Calculated properties

Ru3AgCu2 in P3m1, no. 156
functional: MACE-MPA-0 (machine-learned potential)
elastic constant C44: 56.39 GPa
Poisson's ratio (Hill average): 0.312
longitudinal speed of sound in a polycrystal: 5.138 km/s
transverse speed of sound in a polycrystal: 2.685 km/s
elastic Debye temperature: 371.5 K

GaSb3S2Se2Te2 in Cm, no. 8
functional: r2SCAN+D3(BJ)
volume: 27.1 Å³ per atom

Ni3In2 in P-3m1, no. 164
functional: PET-OMat-S (machine-learned potential)
volume: 16.0 Å³ per atom

Sn2HfSSe5 in P3m1, no. 156
functional: rev-vdW-DF2
formation energy: -0.72 eV per atom

C4H8N10S8 in P-1, no. 2
functional: r2SCAN+D3(BJ)
remark: doubtful
electron effective mass: 1.91 electron masses

Sr3ZrTi2O9 in Cmmm, no. 65, under 6 GPa
functional: DFT-PBEsol
hole mass (harmonic mean over directions): 1.287 m_e

PtNb2S6 in C2/m, no. 12, biaxial ε_∥ = -2.4%, (001) plane
functional: rev-vdW-DF2
density of states within about 0.2 eV of the Fermi level: 0.172 states/eV per atom
energy relative to the unstrained cell: 9.265 meV/atom
mean in-plane stress, positive in tension: -3.078 GPa

C12H8AgN5S3 in C2, no. 5
functional: rVV10
remark: doubtful: it relaxed to a cell whose proportions differ from the given one's by over 8%
volume: 12.7 Å³ per atom

RhPd3 in C2/m, no. 12
functional: vdW-DF-cx
remark: doubtful: it includes the strain energy of another functional's geometry
energy relative to the Pmmn structure: -52.44 meV/atom

HfNb6C2N5 in Imm2, no. 44, under 16 GPa
functional: SOGGA
density of states within about 0.4 eV of the Fermi level: 0.395 states/eV per atom

C16H12N8Se2 in P-1, no. 2
functional: SOGGA
remark: doubtful
hole mass (harmonic mean over directions): 3.868 m_e

ordered MoReS3.5Se0.5 in P3m1, no. 156, under 2 GPa
functional: optB88-vdW
density of states within about 0.4 eV of the Fermi level: 0.497 states/eV per atom